Within GGA-PBE, cubic W-Co-Al compound WCo2Al (Fm-3m, No. 225) (spins alternating (111) planes) is found to have a cell volume per atom of 12.6 Å3/atom.
tetragonal Ir-Rh-Al compound Ir2RhAl3 (P4/mmm, No. 123) was studied in GGA-PBE, where its cell volume per atom equals 13.6 Å3/atom.
Within LDA, tetragonal Ge2SiN4 (I-42d, No. 122) is found to have a cell volume per atom of 10.4 Å3/atom.
Within GGA-PBEsol, RuPtNi2Ge4 (Pm) is found to have a cell volume per atom of 14.5 Å3/atom.